DFT results

DFT-r2SCAN run on α-Al2O3 (R-3c, rhombohedral), P dopant on an O site (PO), total magnetic moment 0 μB for q = +1 and 1 μB for q = 0 (remark: this method missed its lab check) finished: ε(+/0) − Ev = 2.74 eV, Ec − ε(+/0) = 4.41 eV
r2SCAN+rVV10//rev-vdW-DF2 run on SiBr2(CH3)2* dissociation to SiBr(CH3)2* + Br* at the (110) surface of tungsten (remark: not checked against measurements) finished: ΔE of reaction with adsorbates at infinite separation = 0.12 eV
ωB97M-V//PBE0-D3(BJ) run on the gas-phase reaction BiMe2(OH) → BiMe2 + OH (remark: not checked against measurements) finished: DH_298 (bond dissociation enthalpy) = 302.7 kJ mol⁻¹, Gibbs energy change on reaction at 298 K and 1 bar = 260 kJ mol⁻¹, Gibbs energy change on reaction at 500 K and 1 bar = 231 kJ mol⁻¹, Gibbs energy change on reaction at 700 K and 1 bar = 202 kJ mol⁻¹
ωB97M-V//PBE0-D3(BJ) run on gas-phase reaction Ti(C5Me5)(OMe)3 + H2O → Ti(OH)(OMe)3 + C5Me5H (remark: not checked against measurements; the barrier from the reactants' complex may be much higher) finished: single-step enthalpy of the transition state relative to separated reactants at 298 K = 115.8 kJ mol⁻¹, Gibbs free energy of activation at 298 K and 1 bar (one step, relative to separated reactants) = 162 kJ mol⁻¹, Gibbs free energy of activation at 500 K and 1 bar (one step, relative to separated reactants) = 194 kJ mol⁻¹, Gibbs free energy of activation at 700 K and 1 bar (one step, relative to separated reactants) = 225 kJ mol⁻¹